DFT results

## elementary step CH$_{3}$CH$_{2}$CH$_{2}$* → CH$_{3}$CH$_{2}$CH* + H* on the Ru/Si-terminated (110) surface of RuSi in the CsCl structure type
harmonic transition-state theory on rev-vdW-DF2 results
remark: this method missed its lab check on barriers
log10(k$_{f}$/s⁻¹) at 200 °C: 6.5
log10(k$_{f}$/s⁻¹) at 300 °C: 7.6
log10(k$_{f}$/s⁻¹) at 400 °C: 8.4
300 °C reverse rate constant per site at unit coverages, log10(k/s⁻¹): 9.6

## CH$_{3}$CC* + O* → CH$_{2}$CC* + OH* step on the (111) surface of Ni
harmonic transition-state theory on r2SCAN+rVV10//rev-vdW-DF2 results
remark: the same calculation in rev-vdW-DF2 missed its lab check on barriers
common logarithm of the rate constant of the forward reaction in s⁻¹ per site, at 200 °C and unit coverages: 1.7
common logarithm of the rate constant of the forward reaction in s⁻¹ per site, at 300 °C and unit coverages: 3.6
common logarithm of the rate constant of the forward reaction in s⁻¹ per site, at 400 °C and unit coverages: 5.0
300 °C reverse rate constant per site at unit coverages, log10(k/s⁻¹): 4.8

## the reaction CH3C(O)NCH2* → CH3C(O)NCH* + H* on Cu(111)
harmonic transition-state theory on rev-vdW-DF2 results
remark: this method missed its lab check on barriers
log10(k$_{f}$/s⁻¹) at 200 °C: 1.2
log10(k$_{f}$/s⁻¹) at 300 °C: 3.3
log10(k$_{f}$/s⁻¹) at 400 °C: 4.9
300 °C reverse rate constant per site at unit coverages, log10(k/s⁻¹): 8.7
log10 of the probability of reaction per surface impingement from the gas at 300 °C: -4.2

## dissociation of adsorbed CHNH into adsorbed HCN and H on the N/Ti-terminated TiN(100) surface
harmonic transition-state theory on optB88-vdW//rev-vdW-DF2 results
remark: the same calculation in rev-vdW-DF2 missed its lab check on barriers
log10(k$_{f}$/s⁻¹) at 200 °C: -2.2
log10(k$_{f}$/s⁻¹) at 300 °C: 0.6
log10(k$_{f}$/s⁻¹) at 400 °C: 2.5
300 °C reverse rate constant per site at unit coverages, log10(k/s⁻¹): 6.5

## bond-breaking step RhCl$_{2}$* → RhCl* + Cl* on silicon-precovered rhodium (111), 15.9 Si nm⁻², 1.01 nm² cell
harmonic transition-state theory on RPBE//rev-vdW-DF2 results
remark: a bond is so stretched that an adsorbate may be little more than its pieces
log10(k$_{f}$/s⁻¹) at 200 °C: 9.5
log10(k$_{f}$/s⁻¹) at 300 °C: 10.1
log10(k$_{f}$/s⁻¹) at 400 °C: 10.4

## MoCl$_{5}$* → MoCl$_{4}$* + Cl* on Mo(110) precovered with 3.6 CH$_{3}$/nm², 1.12 nm² cell
harmonic transition-state theory on r2SCAN+rVV10//rev-vdW-DF2 results
remark: the same calculation in rev-vdW-DF2 missed its lab check on clean surfaces' barriers; a bond is so stretched that an adsorbate may be little more than its pieces; an adsorbed state may be short-lived; it may split as it lands; the saddle has no imaginary mode on a rigid slab; the layer rearranges into a higher form than its reference, and a lower one may exist; may be too fast, as any rise to the separated fragments isn't counted
log10(k$_{f}$/s⁻¹) at 200 °C: 10.6
log10(k$_{f}$/s⁻¹) at 300 °C: 10.9
log10(k$_{f}$/s⁻¹) at 400 °C: 11.2

## surface reaction SiH$_{2}$CH$_{3}$* → CH$_{3}$* + SiH$_{2}$* on the Si termination of TiSi(210) indexed with b < c < a
harmonic transition-state theory on rev-vdW-DF2 results
remark: this method missed its lab check on barriers
log10(k$_{f}$/s⁻¹) at 200 °C: -0.2
log10(k$_{f}$/s⁻¹) at 300 °C: 2.1
log10(k$_{f}$/s⁻¹) at 400 °C: 3.7
300 °C reverse rate constant per site at unit coverages, log10(k/s⁻¹): 7.6

## Mo(NH$_{3}$)F$_{3}$(ad) → Mo(NH$_{2}$)F$_{3}$(ad) + H(ad) on β-Mo$_{2}$N(001) (Mo/N-terminated)
harmonic transition-state theory on r2SCAN+rVV10//rev-vdW-DF2 results
remark: the same calculation in rev-vdW-DF2 missed its lab check on barriers; may include the slab's own magnetism
log10(k$_{f}$/s⁻¹) at 200 °C: 8.0
log10(k$_{f}$/s⁻¹) at 300 °C: 8.6
log10(k$_{f}$/s⁻¹) at 400 °C: 9.0
300 °C reverse rate constant per site at unit coverages, log10(k/s⁻¹): -2.3

## the reaction NbCl* + H* → Nb* + HCl* on Si-terminated NbSi2(10-12)
harmonic transition-state theory on optB88-vdW//rev-vdW-DF2 results
remark: the same calculation in rev-vdW-DF2 missed its lab check on barriers
common logarithm of the rate constant of the forward reaction in s⁻¹ per site, at 200 °C and unit coverages: -16.4
common logarithm of the rate constant of the forward reaction in s⁻¹ per site, at 300 °C and unit coverages: -11.2
common logarithm of the rate constant of the forward reaction in s⁻¹ per site, at 400 °C and unit coverages: -7.6

## H atom transfer from adsorbed HCO to the Si-terminated CoSi$_{2}$(111) surface, leaving CO*
harmonic transition-state theory on r2SCAN+rVV10//rev-vdW-DF2 results
remark: the same calculation in rev-vdW-DF2 missed its lab check on barriers
log10(k$_{f}$/s⁻¹) at 200 °C: 3.0
log10(k$_{f}$/s⁻¹) at 300 °C: 5.0
log10(k$_{f}$/s⁻¹) at 400 °C: 6.3
300 °C reverse rate constant per site at unit coverages, log10(k/s⁻¹): -2.6

## splitting of chemisorbed SiBr$_{3}$ into adsorbed SiBr$_{2}$ and a bromine adatom on Si-terminated C54-type TiSi$_{2}$(111)
harmonic transition-state theory on optB88-vdW//rev-vdW-DF2 results
remark: the same calculation in rev-vdW-DF2 missed its lab check on barriers
log10(k$_{f}$/s⁻¹) at 200 °C: 11.2
log10(k$_{f}$/s⁻¹) at 300 °C: 11.4
log10(k$_{f}$/s⁻¹) at 400 °C: 11.6
300 °C reverse rate constant per site at unit coverages, log10(k/s⁻¹): 10.9

## reaction HCl* + O* → OH* + Cl* on Ni/Si-terminated NiSi(010) (axes b < a < c)
harmonic transition-state theory on optB88-vdW//rev-vdW-DF2 results
remark: the same calculation in rev-vdW-DF2 missed its lab check on barriers
common logarithm of the rate constant of the forward reaction in s⁻¹ per site, at 200 °C and unit coverages: 11.7
common logarithm of the rate constant of the forward reaction in s⁻¹ per site, at 300 °C and unit coverages: 11.6
common logarithm of the rate constant of the forward reaction in s⁻¹ per site, at 400 °C and unit coverages: 11.5
300 °C reverse rate constant per site at unit coverages, log10(k/s⁻¹): 4.2

## AlH(CH$_{3}$)$_{2}$Br* → AlH(CH$_{3}$)Br* + CH$_{3}$* on Al/Sc-terminated Al$_{3}$Sc(111)
harmonic transition-state theory on r2SCAN+rVV10//rev-vdW-DF2 results
remark: the same calculation in rev-vdW-DF2 missed its lab check on barriers; only an estimate, as no saddle converged; further bonds break past the saddle
log10(k$_{f}$/s⁻¹) at 200 °C: 2.0
log10(k$_{f}$/s⁻¹) at 300 °C: 3.7
log10(k$_{f}$/s⁻¹) at 400 °C: 5.0
300 °C reverse rate constant per site at unit coverages, log10(k/s⁻¹): 3.3

## decomposition of surface-bound HCHO to surface-bound CH$_{2}$ and oxygen adatom on Co(0001)
harmonic transition-state theory on RPBE//rev-vdW-DF2 results
log10(k$_{f}$/s⁻¹) at 200 °C: 5.4
log10(k$_{f}$/s⁻¹) at 300 °C: 6.7
log10(k$_{f}$/s⁻¹) at 400 °C: 7.7
300 °C reverse rate constant per site at unit coverages, log10(k/s⁻¹): 1.0
log10 of the probability of reaction per surface impingement from the gas at 300 °C: -8.5

## Rh(CH$_{2}$CHCH$_{2}$)_ad → Rh(CH$_{2}$CHCH)_ad + H_ad on RhSi(011) (MnP-type, Si-terminated, axes b < a < c)
harmonic transition-state theory on r2SCAN+rVV10//rev-vdW-DF2 results
remark: the same calculation in rev-vdW-DF2 missed its lab check on barriers; the barrier may be too low, as DFT didn't follow the whole path
log10(k$_{f}$/s⁻¹) at 200 °C: 0.5
log10(k$_{f}$/s⁻¹) at 300 °C: 2.6
log10(k$_{f}$/s⁻¹) at 400 °C: 4.1
300 °C reverse rate constant per site at unit coverages, log10(k/s⁻¹): 7.9

## the reaction CH3CH(CH3)OH* → CH3CH(CH2)OH* + H* on Ru(0001)
harmonic transition-state theory on rev-vdW-DF2 results
remark: this method missed its lab check on barriers
log10(k$_{f}$/s⁻¹) at 200 °C: 7.2
log10(k$_{f}$/s⁻¹) at 300 °C: 8.1
log10(k$_{f}$/s⁻¹) at 400 °C: 8.7
300 °C reverse rate constant per site at unit coverages, log10(k/s⁻¹): 5.9
log10 of the probability of reaction per surface impingement from the gas at 300 °C: -0.9

## decomposition of surface-bound CH$_{2}$CH$_{2}$CHC to surface-bound CHCH$_{2}$CHC and hydrogen adatom on Ir(211)
harmonic transition-state theory on RPBE//rev-vdW-DF2 results
log10(k$_{f}$/s⁻¹) at 200 °C: 10.3
log10(k$_{f}$/s⁻¹) at 300 °C: 10.8
log10(k$_{f}$/s⁻¹) at 400 °C: 11.1
300 °C reverse rate constant per site at unit coverages, log10(k/s⁻¹): 7.7

## the reaction Ir(acac)(CO)* → Ir(CO)* + acac* on Al/Ir-terminated IrAl(110), acac: acetylacetonate
harmonic transition-state theory on RPBE//rev-vdW-DF2 results
remark: the barrier may be far too high, as the path may not begin at the reactant's lowest pose
log10(k$_{f}$/s⁻¹) at 200 °C: 11.8
log10(k$_{f}$/s⁻¹) at 300 °C: 12.3
log10(k$_{f}$/s⁻¹) at 400 °C: 12.7
300 °C reverse rate constant per site at unit coverages, log10(k/s⁻¹): 11.2

## Br atom transfer from adsorbed AlH$_{3}$Br to the Al-terminated Al$_{3}$Ti(110) surface, leaving AlH$_{3}$*
harmonic transition-state theory on r2SCAN+rVV10//rev-vdW-DF2 results
remark: the same calculation in rev-vdW-DF2 missed its lab check on barriers
log10(k$_{f}$/s⁻¹) at 200 °C: 8.8
log10(k$_{f}$/s⁻¹) at 300 °C: 9.6
log10(k$_{f}$/s⁻¹) at 400 °C: 10.1
300 °C reverse rate constant per site at unit coverages, log10(k/s⁻¹): 10.5

## the reaction cyclo[CH2CH2CH2CH2CH2CH]* → cyclo[CH2CH2CH2CH2CHCH]* + H* on Si-terminated hexagonal MoSi2(10-11)
harmonic transition-state theory on r2SCAN+rVV10//rev-vdW-DF2 results
remark: the same calculation in rev-vdW-DF2 missed its lab check on barriers
log10(k$_{f}$/s⁻¹) at 200 °C: -0.7
log10(k$_{f}$/s⁻¹) at 300 °C: 1.7
log10(k$_{f}$/s⁻¹) at 400 °C: 3.4
300 °C reverse rate constant per site at unit coverages, log10(k/s⁻¹): -1.0

## reaction MoHCp2* → MoCp2* + H* on Si-terminated Mo3Si(110)
harmonic transition-state theory on r2SCAN+rVV10//rev-vdW-DF2 results
remark: the same calculation in rev-vdW-DF2 missed its lab check on barriers
log10(k$_{f}$/s⁻¹) at 200 °C: 8.2
log10(k$_{f}$/s⁻¹) at 300 °C: 9.3
log10(k$_{f}$/s⁻¹) at 400 °C: 10.0
300 °C reverse rate constant per site at unit coverages, log10(k/s⁻¹): 9.3

## reaction Ta(N(CH3)2)5(NH)* → Ta(N(CH3)2)4(NH)* + N(CH3)2* on N-terminated ε-TaN(10-11)
harmonic transition-state theory on rev-vdW-DF2 results
remark: this method missed its lab check on barriers
log10(k$_{f}$/s⁻¹) at 200 °C: 6.6
log10(k$_{f}$/s⁻¹) at 300 °C: 7.8
log10(k$_{f}$/s⁻¹) at 400 °C: 8.6
300 °C reverse rate constant per site at unit coverages, log10(k/s⁻¹): -19.1

## dissociation of adsorbed CH$_{3}$CHCH$_{2}$ into CH$_{2}$CHCH$_{2}$* and H* on Al-terminated θ-CuAl$_{2}$(001)
harmonic transition-state theory on RPBE//rev-vdW-DF2 results
log10(k$_{f}$/s⁻¹) at 200 °C: 0.4
log10(k$_{f}$/s⁻¹) at 300 °C: 2.6
log10(k$_{f}$/s⁻¹) at 400 °C: 4.2
300 °C reverse rate constant per site at unit coverages, log10(k/s⁻¹): 5.1
log10 of the probability of reaction per surface impingement from the gas at 300 °C: -11.3

## CNH$_{2}$_ads → NH$_{2}$_ads + C$_{ads}$ on Ni$_{2}$Si(100) (δ phase, Ni surface termination, Miller indices for b < a < c)
harmonic transition-state theory on r2SCAN+rVV10//rev-vdW-DF2 results
remark: the same calculation in rev-vdW-DF2 missed its lab check on barriers; the surface itself rearranges
log10(k$_{f}$/s⁻¹) at 200 °C: -2.0
log10(k$_{f}$/s⁻¹) at 300 °C: 0.6
log10(k$_{f}$/s⁻¹) at 400 °C: 2.5
300 °C reverse rate constant per site at unit coverages, log10(k/s⁻¹): -0.9

## Ta(CH$_{3}$)F$_{4}$* dissociation to TaF$_{4}$* + CH$_{3}$* on Al$_{3}$Ta(110)-Al
harmonic transition-state theory on r2SCAN+rVV10//rev-vdW-DF2 results
remark: the same calculation in rev-vdW-DF2 missed its lab check on barriers
log10(k$_{f}$/s⁻¹) at 200 °C: 8.6
log10(k$_{f}$/s⁻¹) at 300 °C: 9.3
log10(k$_{f}$/s⁻¹) at 400 °C: 9.8
300 °C reverse rate constant per site at unit coverages, log10(k/s⁻¹): 8.3

## H atom transfer from adsorbed CH$_{2}$CN to the Si-terminated NiSi$_{2}$(111) surface, leaving CHCN*
harmonic transition-state theory on r2SCAN+rVV10//rev-vdW-DF2 results
remark: the same calculation in rev-vdW-DF2 missed its lab check on barriers
log10(k$_{f}$/s⁻¹) at 200 °C: 0.8
log10(k$_{f}$/s⁻¹) at 300 °C: 2.9
log10(k$_{f}$/s⁻¹) at 400 °C: 4.4
300 °C reverse rate constant per site at unit coverages, log10(k/s⁻¹): 4.2

## surface reaction CH$_{3}$NCH* → CH$_{3}$N* + CH* on the Si termination of HfSi(210) indexed with b < c < a
harmonic transition-state theory on optB88-vdW//rev-vdW-DF2 results
remark: the same calculation in rev-vdW-DF2 missed its lab check on barriers
log10(k$_{f}$/s⁻¹) at 200 °C: 3.5
log10(k$_{f}$/s⁻¹) at 300 °C: 5.3
log10(k$_{f}$/s⁻¹) at 400 °C: 6.5
300 °C reverse rate constant per site at unit coverages, log10(k/s⁻¹): -4.3

## Br atom transfer from adsorbed SiBrCl to the Si-terminated TaSi$_{2}$(10-12) surface, leaving SiCl*
harmonic transition-state theory on rev-vdW-DF2 results
remark: this method missed its lab check on barriers
log10(k$_{f}$/s⁻¹) at 200 °C: 11.4
log10(k$_{f}$/s⁻¹) at 300 °C: 11.6
log10(k$_{f}$/s⁻¹) at 400 °C: 11.8
300 °C reverse rate constant per site at unit coverages, log10(k/s⁻¹): 4.5

## the reaction CHNH2* → NH2* + CH* on Co/Si-terminated CoSi(100)
harmonic transition-state theory on optB88-vdW//rev-vdW-DF2 results
remark: the same calculation in rev-vdW-DF2 missed its lab check on barriers
log10(k$_{f}$/s⁻¹) at 200 °C: 0.7
log10(k$_{f}$/s⁻¹) at 300 °C: 3.0
log10(k$_{f}$/s⁻¹) at 400 °C: 4.6
300 °C reverse rate constant per site at unit coverages, log10(k/s⁻¹): -1.4